Computed values

With r²SCAN+rVV10, we obtain for Al₂Sr₃P₄ (Pnnm, no. 58) an Al 3p PDOS per atom integrated over occupied states of 1.8, a P 3p PDOS per atom integrated over occupied states of 4.5 and a barycentre of the filled part of the P 3p band referenced to the valence band edge Ev of -2.00 eV. With r²SCAN+rVV10 shifted to the HSE06 gap, we obtain for Ba2GdAg5Se6 (C2/m) a long-wavelength refractive index of 2.67, an electronic contribution to the dielectric constant of 7.13, an index of refraction at 589 nm of 2.99, a long-wavelength refractive-index anisotropy of 0.096, a birefringence at 589 nm of 0.084 and a photon energy hν at the 1 per micron onset of direct absorption of 2.23 eV. With r²SCAN+rVV10, we obtain for GaInAu₂Te₄ (I-4, no. 82) a distance between the nearest gallium and tellurium atoms of 2.65 Å, a distance between the nearest gold and tellurium atoms of 2.71 Å and a distance between the nearest indium and tellurium atoms of 2.81 Å. Calculations on RhPt2Cu5 (I4/mmm) with r2SCAN yield a spectral reflectance R(λ) at 450 nm of 59 %, a spectral reflectance R(λ) at 550 nm of 62 %, a spectral reflectance R(λ) at 633 nm of 68 % and a spectral reflectance R(λ) at 650 nm of 68 %.